Task: estimate the ωB97X-D3(BJ) result for the gas-phase protolysis Al(CH3CH(CH3)O)(CH3)2 + HCl → Al(CH3CH(CH3)O)(CH3)Cl + CH4.
Answer: Al-Cl distance (new bond in the first product) 2.11 Å, Al-Cl Mayer bond order (new bond in the first product) 1.14, Hirshfeld charge on the Al in the first product 0.60 e, H-C distance (new bond in the second product) 1.10 Å and H-C Mayer bond order (new bond in the second product) 1.00

Task: estimate the HSE result for the Zn-Sn pair (ZnGa–SnIn) in monoclinic indium gallium zinc oxide (InGaZnO₄) (P2/m, No. 10) (Ga and Zn ordered in rows, charge +1, spin 1/2, on the In site with 6 O at a mean 2.19 Å, about Cs symmetry, nucleus: O with 1 Zn at 2.00 Å and 3 In at 2.16 to 2.17 Å, 2.89 Å from the atom with the most spin, mean of 2 alike) (remark: the sign means little, as η is near 1).
Answer: quadrupole coupling eQVzz/h of ¹⁷O 0.56 MHz and field-gradient asymmetry η 0.99

Q: What does r2SCAN+rVV10 give for wurtzite AlN with Zn on 8.33% of the cation sites and Hf on 8.33% of the cation sites ((0001) film at -1% biaxial strain, one quasi-random Al40Zn4Hf4N48 cell, single domain) (remark: this method missed its lab check)?
A: The piezoelectric constant d33,f of a clamped film (along its normal) is 4.48 pm/V.

Q: What does DD-PBE0 on HSE06 geometries give for As substituting for Al (AsAl) in 2H-aluminium nitride (charge +1, spin 1/2, about Cs symmetry, nucleus: Al with 4 N at 1.88 to 1.90 Å, 7.71 Å from the atom with the most spin, mean of 2 alike) (remark: this charge is never the stable one)?
A: The quadrupole coupling eQVzz/h of ²⁷Al is 1.76 MHz and the net spin on the atom (in its Voronoi cell) is 0.002 electrons.

Task: estimate the r²SCAN result for an O atom (bonded to 3 Ga; 3.73 Å from the defect) at an O vacancy holding two H (charge 0; as two H on metals; the missing O was bonded to 3 In and 1 Zn; nearest metals Zn at 2.1 Å, In at 2.2 Å, In at 2.3 Å, In at 2.5 Å and Zn at 3.1 Å) in In-Ga-Zn oxide (amorphous, 4:2:3 metal atomic ratio) (remark: such values missed their lab check; a learned potential made the glass).
Answer: quadrupole coupling C_Q of ¹⁷O 4.75 MHz and field-gradient asymmetry η 0.34

Task: estimate the HSE result for P on S's site in free-standing monolayer 2H-MoS2.
Answer: most stable charge with Fermi level in mid gap -1 e, highest stable charge 0.00 e and lowest stable charge -1 e

Task: estimate the transition-state theory on r2SCAN+rVV10 (no better than guessing on published processes) result for the initial uptake of bis(ethylcyclopentadienyl)ruthenium after the inhibitor aniline (100 Pa; a full layer wherever it stays) on bare WC(0001), ending in W versus methylated amorphous SiO2 (a model of SiOCH), with 2.8 Si-CH3 and 1.4 OH per nm² (precursor pressure of 10 Pa) (remark: this method missed its lab check on sticking probabilities; first steps on ideal surfaces, not a film's selectivity; one patch of a glass that a learned potential made; the slab may have a lower form; this approach missed its lab check on selectivity; uptake on SiOCH is rough; uptake on WC(0001) may be too high).
Answer: log10 of the uptake rate on WC(0001) over that on SiOCH (250 °C) 11.1 and log10 of the uptake rate on WC(0001) over that on SiOCH (350 °C) 8.5

Q: What does transition-state theory on HSE06-D3(BJ)//r2SCAN+rVV10 give for the reaction C6H11O* + H2O → C6H12O + OH* at a full inhibitor layer of 3-hexyne (bound by hexyne + H* → C6H11*; 3.0 per nm²) on hydroxylated m-ZrO₂(-111) with 4.5 bridging OH/nm² (in-plane cell area 1.33 nm², pressure of the gas 10 Pa) (remark: r2SCAN+rVV10 missed its lab check on layers' densities and losses)?
A: The Arrhenius activation energy of desorption of the gaseous product (250 °C) is 0.88 eV and the log10 of the rate constant of desorption of the gaseous product in s⁻¹ (250 °C) is 9.9.